DFT results

Task: estimate the EAM (force field) result for PtCuAl (F-43m, no. 216).
Answer: bulk modulus 138 GPa

Task: estimate the DFT (PBEsol) result for Al4P3As (R3m, no. 160).
Answer: bulk modulus 83 GPa